MgCuP [P63/mmc], Ga substituting for Mg, 1 in 24 by HSE06 hybrid DFT → DOS near EF (about ±0.4 eV) 0.068 states/eV per atom
Co2FeSi [#225], Ga incorporated on the Fe sublattice (GaFe), 1 of 8 replaced by r2SCAN meta-GGA → DOS near EF (about ±0.4 eV) 0.234 states/eV per atom, spin polarisation of the electronic states near the Fermi level 20.44 %, net μ_spin per cell 42.97 Bohr magnetons, largest single-site spin moment (m_max) 3.111 Bohr magnetons
Zr2PtPdAl2 [P-6m2], neutral Zr vacancy, 36-atom cell by r2SCAN meta-GGA → average outward relaxation of the first-neighbor shell around the defect -0.116 Å, maximum atomic displacement in the host lattice 0.404 Å
PuIn [#123], (101) slab, 10.5 Å thick film by PET-OMat-S (machine-learned potential) → specific surface energy 0.75 J m-2
SiGe [P4122], Sb substituting for Si, 1 in 32 by HSE06 hybrid DFT → calculated widest gap in the density of states around EF 0.890 eV, calculated energy separation between the highest filled and lowest empty states 0.000 eV; vs experimental value: Si0.5Ge0.5 (alloy, amorphous): optical gap = 1.43 eV (film, hydrogenated a-Si,Ge:H, about 50 at.% Ge, magnetron sputtered, Tauc plot)
AuSnBi [#216] by vdW-DF-cx (remark: doubtful) → DOS near EF (about ±0.2 eV) 0.398 states/eV per atom
blue gold (AuIn2), Li incorporated on the Au sublattice (LiAu), 1 of 8 replaced by HSE12s → DOS near EF (about ±0.4 eV) 0.284 states/eV per atom
Pd3NiSe8 [#12], two-dimensional structure, layer count 1 by r2SCAN+D3(BJ) → formation energy from the elements -0.19 eV per atom
Y3Ag3SnSe8 [#166], Pt incorporated on the Ag sublattice (PtAg), 1 of 6 replaced by r2SCAN meta-GGA → mean dopant-site bond length (CN = 6) 2.880 Å, relative change in mean atomic volume 1.266 %
BaGe3Te2Se2 [#6] by DFT (PBEsol) (remark: doubtful: the cell and its end members may not have kept one structure) → mixing energy relative to BaGe3Se4 and BaGe3Te4 in the Pm structure -17.12 meV atom⁻¹
Ni7Zn3 [#12], (010) slab, 3.6 Å thick film by SevenNet-0 (machine-learned potential) → specific surface energy 1.73 J m-2
In3CuAl3Ge2 [#189] by PBEsol+D3(BJ) → DOS near EF (about ±0.4 eV) 0.371 states/eV per atom, G_VRH 24.86 GPa, polycrystalline Young's modulus (Hill) 67.49 GPa, elastic stiffness coefficient c11 106.6 GPa, elastic stiffness coefficient c12 73.32 GPa, elastic stiffness coefficient c13 58.68 GPa
Pd2Cu2Sn [#12], (001) slab, 13.6 Å thick film by r2SCAN+SOC (remark: doubtful: it includes the strain energy of another functional's geometry) → specific surface energy 1.58 J m-2
Pt9AuCu2 [#123], neutral vacancy on the Au sublattice (VAu), 48-atom host supercell, chemical potentials taken from the elemental phases by SOGGA (remark: doubtful: it includes the strain energy of another functional's geometry) → defect formation energy 1.48 eV
NiAgCu4Al2 [#160], neutral Al-on-Ni antisite defect (AlNi), calculated in a cell of 32 atoms by r2SCAN+rVV10 → DOS near EF (about ±0.4 eV) 0.293 states/eV per atom
BaZrSn2O7 [#5] by DFT (PBEsol) → cell volume per atom 16.0 Å3/atom